Computed values

LiNbRuGe [#216] | GAM (remark: doubtful) | static dielectric constant κ 40.1